Calculated properties

Within ωB97X-D3(BJ), gaseous [GaF3]2 (name: gallium trifluoride dimer) is found to have a Ga–Ga distance of 2.906 Å and a smallest Ga–F separation of 1.727 Å.
Within ωB97X-D3(BJ), gaseous [(GaI3)2]⁻ (doublet, rearranged, anion of: gallium triiodide dimer) is found to have a Ga–Ga distance of 2.633 Å and a smallest Ga–I separation of 2.499 Å.
Within ωB97X-D3(BJ), gaseous [GaI3]2 (name: gallium triiodide dimer) is found to have a Ga–Ga distance of 3.425 Å and a smallest Ga–I separation of 2.454 Å.